Sn3Se4, tin-site bismuth (Bi(Sn)) (site 1 of 2) in a sheet, 1 in 12
functional: r2SCAN meta-GGA
remark: doubtful: the cells may differ in a second way, such as a distortion that only some of them made, so their differences needn't come from the stated change
substitutional energy: 0.01 eV

cubic V6WGe in Pm-3, neutral vanadium on the germanium site, 32-atom cell
functional: DFT (PBEsol)
density of states within about 0.4 eV of the Fermi energy: 1.007 states/eV per atom

cubic Cs2NaAlF6 (110) in Fm-3m, 9.1 Å film
functional: r2SCAN meta-GGA
ionization energy: 7.48 eV

monoclinic Ca2FeN2 (001) in C2/m, 11.2 Å film
functional: HSE06 hybrid DFT
remark: not the ground state
ionization energy: 2.33 eV

Ru4NiAl2Ge3 in Cm
functional: DFT (PBEsol)
density of states within about 0.4 eV of the Fermi energy: 0.392 states/eV per atom
largest normal-mode wavenumber at the simulation cell's Brillouin-zone center: 337.1 cm^-1
formation energy referenced to the C2/m phases of Ru4NiGe5 and Ru4NiAl5: -42.48 meV/atom

monoclinic InGaAl2BSb5 in Cm
functional: r2SCAN meta-GGA
ρ: 5.107 g/cm3
nearest-neighbor distance averaged over all atoms: 2.539 Å
a: 22.39 Å
lattice constant b: 4.266 Å
lattice parameter c: 6.065 Å
interaxial angle β in the conventional cell: 105.5 degrees

trigonal ZnHfN2 (11-20) in P3m1, 8.1 Å film
functional: HSE06 hybrid DFT
nearest-neighbor distance averaged over all atoms: 1.966 Å
film thickness measured between the outermost atomic centers: 6.908 Å
shortest nearest-neighbor distance: 1.850 Å

Mg2RhAl3 in R-3m, Ru substituting for Rh, 1 in 4
functional: MACE-MPA-0 (machine-learned potential)
substitutional energy: 0.69 eV